Calculated properties

| formula | symmetry | functional | shear modulus [GPa] | Young's modulus [GPa] | Poisson ratio | density [g/cm³] | hydrostatic bulk modulus [GPa] | universal anisotropy index | measured |
|---|---|---|---|---|---|---|---|---|---|
| ReCsF8 | P4/nmm, No. 129 | r2SCAN | 5.8 | 15.4 | 0.34 | 4.95 | 15.4 | 1.4 | - |
| Fe2TiB4 | Immm, No. 71 | r2SCAN | 195 | 449 | 0.15 | 5.76 | 212 | 0.15 | - |
| Ti2Rh5Sn | Pbam | r2SCAN | 107 | 276 | 0.29 | 10.3 | 216 | 0.38 | - |
| ordered CaGa0.5Al1.5 | R-3m, No. 166 | r2SCAN | 45.3 | 109 | 0.20 | 3.06 | 60.2 | 0.00 | - |
| Ni6Si5 | P2_1/m, No. 11 | r2SCAN | 75.3 | 198 | 0.31 | 6.22 | 171 | 3.1 | - |
| CH8BeF4LiNO | P2_1/c, No. 14 | r²SCAN+rVV10 | 10.4 | 26.8 | 0.29 | 1.68 | 20.1 | 0.81 | - |
| ZnZr5 | P4/mmm, No. 123 | r2SCAN | 34.3 | 91.7 | 0.34 | 6.62 | 92.8 | 2.4 | - |
| orthorhombic W3Y2O12 | - | r2SCAN | 17.1 | 44.0 | 0.29 | 4.27 | 30.9 | 1.1 | density = 4.4 g/cm³ |